Calculations on the (10-10) surface of Rb2LiCrI6 (P-3m1, no. 164) (20.5 Å thin film) with HSE06 yield an EA of 3.85 eV.
With PBEsol, we obtain for the (010) surface of Ge3SSeTe (Cm, no. 8) (5.9 Å thin film) an EA of 4.26 eV.
Calculations on the (101) surface of Ge (germanium) (P4_2/mnm, no. 136) (9.7 Å thick hydrogen-passivated film) with r²SCAN+D3(BJ) yield an EA of 3.43 eV.
Calculations on the (100) surface of Zr2TiO6 (P4_2/mnm, no. 136) (9.5 Å thin film) with r2SCAN yield an EA of 4.45 eV.
Calculations on the (100) surface of K2LaReN4 (I-4) (6.1 Å film) with r²SCAN+SOC yield an EA of 0.36 eV.
Calculations on the point defect Hf_Ti in a sheet of TiS2I2 (1/8 substitution) with PBEsol yield an EA of 5.00 eV.
With HSE06, we obtain for a sheet of Cu2SnCl6 an EA of 4.54 eV.
Calculations on the (010) surface of InGa4AlSb6 (Cm, no. 8) (13.1 Å thin film) with PBEsol yield an EA of 3.98 eV.
With r²SCAN+D4, we obtain for the (100) surface of ordered Mg0.2Hg0.4Zn0.4Se (I-4m2, no. 119) (6.2 Å thin film) an EA of 4.11 eV.
With LDA, we obtain for the (110) surface of MgSnSb2 (I-42d, no. 122) (4.6 Å thin film) an EA of 4.34 eV.
Calculations on the (010) surface of KNa2P (Pmmn) (12.8 Å film) with r²SCAN+D3(BJ) yield an EA of 1.87 eV.
Calculations on the (010) surface of ordered GaP0.5Sb0.5 (Cm, no. 8) (10.2 Å thin film) with PBEsol+D3(BJ) yield an EA of 4.06 eV.
With LDA, we obtain for a sheet of ordered GaSe0.5S0.5 (Pmn2_1, no. 31) (1L) an EA of 3.95 eV.
With PBEsol, we obtain for the (11-20) surface of Sn2Ge3SeTe4 (R3m) (8.7 Å film) an EA of 4.08 eV.
Calculations on a sheet of Pd2S3 (Pmmn, no. 59) (2 layers thick) with HISS (remark: doubtful: this k-mesh is coarse for a metal) yield an EA of 4.40 eV.
With HSE06, we obtain for the (11-20) surface of ordered Cd0.8Zn0.2S0.8Se0.2 (R3m, no. 160) (6.1 Å thin film) an EA of 3.70 eV.
Calculations on the (11-20) surface of Y2PdAs2 (P6_3mc, no. 186) (6.4 Å thin film) with HSE06 (remark: doubtful: this k-mesh is coarse for a metal) yield an EA of 3.71 eV.
Calculations on the (001) surface of K2HgCl4 (C2/m, no. 12) (6.9 Å thin film) with LDA yield an EA of 3.03 eV.
Calculations on a sheet of FeGeOSe (Pca21) (2 layers) with HSE06 (remark: not the ground state; doubtful: the cells may differ in a second way, such as a distortion that only some of them made, so their differences needn't come from the stated change) yield an EA of 3.78 eV.
With PBEsol, we obtain for the (10-10) surface of ordered Sn0.5Ge0.5 (P6_3mc, no. 186) (11.2 Å thick hydrogen-passivated film) an EA of 4.09 eV.
Calculations on the (110) surface of Fr2NiCl6 (Fm-3m, no. 225) (14.5 Å thin film) with r2SCAN yield an EA of 6.06 eV.
Calculations on the (11-20) surface of KAsSeO6 (P312, no. 149) (9.7 Å thin film) with MS-B86bl yield an EA of 4.18 eV.
Calculations on a sheet of AlTe (aluminium monotelluride) (C2/m, no. 12) (1L) with HSE06@PBE yield an EA of 2.85 eV.
Calculations on the (100) surface of Pb3SeTe2 (P4/nmm, no. 129) (11.3 Å thin film) with r2SCAN yield an EA of 3.98 eV.
With r²SCAN+D3(BJ), we obtain for a sheet of V2O5 (vanadia) (C2/m, no. 12) (2 layers thick) an EA of 6.82 eV. In the lab, V2O5 (Pmmn) shows an electron affinity of 6.46 eV.
With HSE06, we obtain for the (001) surface of RbSrCl3 (Pnma, no. 62) (7.6 Å thin film) an EA of 1.75 eV.
Calculations on the (010) surface of ordered Mg0.25Zn0.75S0.25Se0.75 (Cm, no. 8) (8.0 Å thin film) with HSE06 yield an EA of 3.27 eV.
With HSE06, we obtain for the (100) surface of Ga5P2As2Sb (C2) (8.9 Å film) an EA of 3.72 eV.
With r²SCAN+D3(BJ), we obtain for the (010) surface of ordered Mg0.5Cd0.5O (Pmmn, no. 59) (6.7 Å thin film) an EA of 3.23 eV.
With rev-vdW-DF2, we obtain for a sheet of CaTlSCl (R3m, no. 160) (2 layers thick) (remark: doubtful) an EA of 6.22 eV.
With HSE06, we obtain for the (010) surface of MgCdZnTe3 (Imm2) (6.7 Å film) an EA of 3.25 eV.
Calculations on a sheet of NbSe2IBr (P-1) (1 layer) with rVV10 yield an EA of 4.32 eV.